Simulation summary

pristine Ru(0001), isopropoxodimethylaluminium adsorbed on a full inhibitor layer of acetic acid (bound by AcOH → C2H3O2* + ½ H2; 7.6 per nm²), 1.57 nm² supercell
functional: optB88-vdW//r2SCAN+rVV10
remark: not checked against measurements; the inhibitors move aside, over an unknown barrier
non-dissociative adsorption energy (negative if bound): -1.04 eV

bare Mo(110), TaCl5 adsorbed on a full inhibitor layer of aniline (bound by aniline → C6H6N* + ½ H2; 2.6 per nm²), less one molecule per cell,, 1.54 nm² cell
functional: r2SCAN+rVV10
remark: not checked against measurements
non-dissociative adsorption energy (negative if bound): -3.87 eV

non-crystalline SiO₂ with 4.1 surface OH groups per square nanometer, (diisopropylamino)silane adsorbed, 1.45 nm² supercell
functional: r2SCAN+rVV10
remark: not checked against measurements; one patch of a glass that a learned potential made; the reference surface relaxed to a lower form; the slab has a lower form
non-dissociative adsorption energy (negative if bound): -1.10 eV

bare W(110), MoCl5 adsorbed on a full inhibitor layer of N,N-dimethylaniline (bound by PhNMe2 → C8H10N* + ½ H2; 2.0 per nm²), 1.48 nm² cell
functional: optB88-vdW//r2SCAN+rVV10
remark: not checked against measurements; the adsorbed precursor is ionized, so this holds only at about one per cell
non-dissociative adsorption energy (negative if bound): -2.51 eV

non-crystalline HfO₂ with 6.7 surface OH groups per square nanometer, bis(dimethylamino)dimethylsilane adsorbed, 1.19 nm² supercell
functional: ωB97M-V//r2SCAN+rVV10
remark: not checked against measurements; one patch of a glass that a learned potential made
non-dissociative adsorption energy (negative if bound): -1.39 eV

Cu₂O(100) with bridging OH at an areal density of 5.6/nm², standing in for copper's native oxide, H2 adsorbed on a full inhibitor layer of acetylacetone (enol) (bound by Hacac + OH* → C5H7O2* + H2O; 2.8 per nm²), 1.43 nm² supercell
functional: rev-vdW-DF2//r2SCAN+rVV10
remark: r2SCAN+rVV10 missed its lab check on layers' densities and losses
non-dissociative adsorption energy (negative if bound): -0.04 eV

non-crystalline TiO₂ with 4.1 surface OH groups per square nanometer, butanal adsorbed, 1.46 nm² supercell
functional: r2SCAN+rVV10
remark: not checked against measurements; one patch of a glass that a learned potential made
non-dissociative adsorption energy (negative if bound): -1.23 eV

amorphous Si3N4 with 4.3 NH2 and 4.3 NH per nm², bis(ethylcyclopentadienyl)ruthenium adsorbed on a full inhibitor layer of butylamine (bound by BuNH2 → C4H11N*; 1.7 per nm²), less one molecule per cell,, 1.16 nm² cell
functional: HSE06-D3(BJ)//r2SCAN+rVV10
remark: not checked against measurements; one patch of a glass that a learned potential made; the slab has a lower form
non-dissociative adsorption energy (negative if bound): -1.13 eV

bare Cu(111), hexafluoroacetylacetone (enol) adsorbed, 0.88 nm² cell
functional: RPBE//r2SCAN+rVV10
remark: not checked against measurements
non-dissociative adsorption energy (negative if bound): 1.86 eV

bare TiN(100), trimethylindium adsorbed, 1.16 nm² cell
functional: r2SCAN+rVV10
remark: not checked against measurements
non-dissociative adsorption energy (negative if bound): -1.48 eV

a-Al₂O₃ with 7.2 F/nm², tricarbonyl(trimethylenemethane)ruthenium adsorbed, 1.11 nm² supercell
functional: rev-vdW-DF2//r2SCAN+rVV10
remark: not checked against measurements; one patch of a glass that a learned potential made; the slab has a lower form
non-dissociative adsorption energy (negative if bound): -0.97 eV

pristine Pt(111), tetrakis(dimethylamido)hafnium adsorbed on a full inhibitor layer of bis(dimethylamino)dimethylsilane (bound by SiMe2(NMe2)2 → SiC6H17N2* + ½ H2; 1.2 per nm²), 1.67 nm² supercell
functional: rev-vdW-DF2//r2SCAN+rVV10
remark: not checked against measurements
non-dissociative adsorption energy (negative if bound): -0.97 eV